DFT results

PET-OMat-S (machine-learned potential) run on TiCoS2 [P-31m, #162] (remark: doubtful: the cell and its end members may not have kept one structure) finished: energy of mixing from TiS and CoS in the P63/mmc structure = 54.43 meV/atom